r2SCAN+rVV10 predicts that the (0001) surface of GeTe (R-3m) has a VBM depth below vacuum of 4.2 eV.
r2SCAN+rVV10 gives the (010) surface of ordered Mg0.5Zn0.5Se2 (P21/c) a VBM depth below vacuum of 5.4 eV.
r²SCAN predicts that the (201) surface of Ta2SrO6 (Pnma) has a VBM depth below vacuum of 6.0 eV.
r²SCAN gives the (116) surface of Zn2BeS3 (P-4m2) a VBM depth below vacuum of 6.4 eV.
r²SCAN predicts that the (114) surface of TaBO4 (I41/a) has a VBM depth below vacuum of 9.0 eV.
r²SCAN gives the (110) surface of chalcopyrite SnMgP2 a VBM depth below vacuum of 5.7 eV.
r²SCAN predicts that the (10-11) surface of alpha-B2O3 (P3121) has a VBM depth below vacuum of 8.5 eV.
r²SCAN gives the (110) surface of orthorhombic Cu8GeS6 a VBM depth below vacuum of 5.1 eV.
r2SCAN+rVV10 gives the (0001) surface of ThOI2 (P63/mmc) a VBM depth below vacuum of 6.1 eV.
r²SCAN gives the (01-11) surface of Lu2O2Te (P-3m1) a VBM depth below vacuum of 4.0 eV.
r²SCAN gives the (100) surface of rutile GeO2 (P42/mnm) a VBM depth below vacuum of 8.7 eV.
r²SCAN gives the (110) surface of InLi3P2 (I-42d) a VBM depth below vacuum of 4.7 eV.
r²SCAN gives the (210) surface of Ti2GdTlO6 (Pmn21) a VBM depth below vacuum of 5.2 eV.
r2SCAN+rVV10 predicts that the (0001) surface of Zn2NaKAs2 (P-3m1) has a VBM depth below vacuum of 2.4 eV.
r²SCAN gives the (100) surface of K2GeH2 (P21/m) a VBM depth below vacuum of 2.3 eV.
r²SCAN predicts that the (01-12) surface of CuLuO2 (R-3m) has a VBM depth below vacuum of 4.7 eV.